DFT results

At the DFT (PBE) level, a (110)-oriented film of Al2CoIr (thickness ≈ 8 Å, Ti substituted for the outermost Al) shows a D(E) averaged from about 0.2 eV below to about 0.2 eV above E_F of 0.786 states/eV per atom. According to DFT-LDA, the (11-20) surface of Ti2C (R-3m) (7.7 Å film) has a D(E) averaged from about 0.2 eV below to about 0.2 eV above E_F of 0.979 states/eV per atom. According to DFT (PBEsol), HfTiC (R3m) has a D(E) averaged from about 0.2 eV below to about 0.2 eV above E_F of 0.575 states/eV per atom and an average Fermi velocity of 3.266 10⁵ m/s. At the DFT (PBE) level, the (11-20) surface of Cs2GeCS (P-6m2) (7.1 Å film) (remark: doubtful: the cells may differ in a second way, such as a distortion that only some of them made, so their differences needn't come from the stated change) shows a D(E) averaged from about 0.2 eV below to about 0.2 eV above E_F of 0.853 states/eV per atom. At the rev-vdW-DF2 level, a sheet of NbWSe4 (Cm) (1 layer) shows a D(E) averaged from about 0.2 eV below to about 0.2 eV above E_F of 0.590 states/eV per atom. According to DFT-LDA, the (111) facet of body-centered cubic molybdenum (12.8 Å slab) has a D(E) averaged from about 0.2 eV below to about 0.2 eV above E_F of 0.835 states/eV per atom. At the DFT (PBE) level, the (100) facet of CoFe (#65) (9.7 Å slab) shows a D(E) averaged from about 0.2 eV below to about 0.2 eV above E_F of 1.108 states/eV per atom, a spin polarization near the Fermi level of -54.78 % and a maximum spin magnetic moment on a single atom of 2.853 μB. At the DFT (PBEsol) level, As2CsZr2 (#139) shows a D(E) averaged from about 0.2 eV below to about 0.2 eV above E_F of 0.556 states/eV per atom. At the DFT (PBE) level, the (001) facet of rock-salt titanium mononitride (#225) (6.4 Å slab) shows a D(E) averaged from about 0.2 eV below to about 0.2 eV above E_F of 0.403 states/eV per atom. At the DFT (PBE) level, the (110) facet of CuNiZn2 (#123) (5.8 Å slab) shows a D(E) averaged from about 0.2 eV below to about 0.2 eV above E_F of 0.512 states/eV per atom. According to DFT (PBEsol), the (010) surface of NbWMo (Fmm2) (6.8 Å film) has a D(E) averaged from about 0.2 eV below to about 0.2 eV above E_F of 1.021 states/eV per atom. According to AM05, the (010) surface of TiSi (Cmmm) (10.5 Å film) has a D(E) averaged from about 0.2 eV below to about 0.2 eV above E_F of 0.701 states/eV per atom. According to DFT (PBEsol), a (111)-oriented film of Ga3Lu (thickness ≈ 10 Å, Al substituted for the outermost Ga) (remark: doubtful) has a D(E) averaged from about 0.2 eV below to about 0.2 eV above E_F of 0.420 states/eV per atom. At the DFT (PBE) level, a (111) film of Fe3Pt (about 9 Å thick, with Mn for the outermost Fe) shows a D(E) averaged from about 0.2 eV below to about 0.2 eV above E_F of 1.122 states/eV per atom, a spin polarization near the Fermi level of -57.82 % and a maximum spin magnetic moment on a single atom of 3.508 μB. According to RPBE, the (100) surface of W3Ge2Si4 (C2/m) (17.9 Å film) has a D(E) averaged from about 0.2 eV below to about 0.2 eV above E_F of 0.271 states/eV per atom. At the r2SCAN meta-GGA level, the (100) surface of Ti3CN2 (C2/m) (4.5 Å film) shows a D(E) averaged from about 0.2 eV below to about 0.2 eV above E_F of 0.404 states/eV per atom. According to DFT (PBE), the (11-20) surface of rhombohedral Sb (R-3m) (4.4 Å film) has a D(E) averaged from about 0.2 eV below to about 0.2 eV above E_F of 0.310 states/eV per atom. According to DFT (PBEsol), the (10-10) facet of Al2NP (#166) (3.6 Å slab) has a D(E) averaged from about 0.2 eV below to about 0.2 eV above E_F of 0.326 states/eV per atom. According to DFT (PBEsol), the (110) facet of CN3Ti4 (#123) (10.6 Å slab) has a D(E) averaged from about 0.2 eV below to about 0.2 eV above E_F of 0.438 states/eV per atom. According to r2SCAN meta-GGA, the (010) surface of NbW2Mo (Cmm2) (6.7 Å film) has a D(E) averaged from about 0.2 eV below to about 0.2 eV above E_F of 0.898 states/eV per atom. At the AM05 level, the (110) facet of Fe2NiRu (#123) (8.4 Å slab) shows a D(E) averaged from about 0.2 eV below to about 0.2 eV above E_F of 1.515 states/eV per atom, a spin polarization near the Fermi level of 0.44 % and a maximum spin magnetic moment on a single atom of 2.981 μB. According to DFT-LDA, the (10-10) surface of ZrN (P63/mmc) (5.5 Å film) has a D(E) averaged from about 0.2 eV below to about 0.2 eV above E_F of 0.441 states/eV per atom. At the DFT (PBE) level, the (11-20) facet of FeNi (#187) (8.6 Å slab) shows a D(E) averaged from about 0.2 eV below to about 0.2 eV above E_F of 0.957 states/eV per atom, a spin polarization near the Fermi level of -58.78 % and a maximum spin magnetic moment on a single atom of 3.055 μB. At the r2SCAN meta-GGA level, the (11-20) facet of NiPd (#187) (6.6 Å slab) shows a D(E) averaged from about 0.2 eV below to about 0.2 eV above E_F of 0.773 states/eV per atom, a spin polarization near the Fermi level of -56.47 % and a maximum spin magnetic moment on a single atom of 1.001 μB. According to DFT (PBE), the (11-20) facet of AsCdGeP (#160) (6.1 Å slab) has a D(E) averaged from about 0.2 eV below to about 0.2 eV above E_F of 0.513 states/eV per atom. According to DFT (PBE), the (010) facet of GePt3 (#12) (7.8 Å slab) has a D(E) averaged from about 0.2 eV below to about 0.2 eV above E_F of 0.729 states/eV per atom. According to DFT (PBEsol), the (111) facet of fcc ruthenium metal (15.4 Å slab) has a D(E) averaged from about 0.2 eV below to about 0.2 eV above E_F of 1.272 states/eV per atom. At the DFT (PBE) level, the (001) facet of alpha-CrO4Sr2 (6.4 Å slab) shows a D(E) averaged from about 0.2 eV below to about 0.2 eV above E_F of 0.464 states/eV per atom, a spin polarization near the Fermi level of 99.40 % and a maximum spin magnetic moment on a single atom of 1.826 μB. At the r2SCAN meta-GGA level, the (110) facet of Cu4NbTi (#38) (5.7 Å slab) shows a D(E) averaged from about 0.2 eV below to about 0.2 eV above E_F of 0.622 states/eV per atom. According to r2SCAN meta-GGA, Ti2Zr (#187) has a D(E) averaged from about 0.2 eV below to about 0.2 eV above E_F of 1.036 states/eV per atom and an average Fermi velocity of 2.398 10⁵ m/s. According to r2SCAN meta-GGA, the (010) facet of C5Hf2NbTi2 (#44) (6.7 Å slab) (remark: doubtful) has a D(E) averaged from about 0.2 eV below to about 0.2 eV above E_F of 0.190 states/eV per atom. According to DFT (PBE), the (10-10) facet of hexagonal rhenium diboride (#194) (7.6 Å slab) has a D(E) averaged from about 0.2 eV below to about 0.2 eV above E_F of 0.309 states/eV per atom.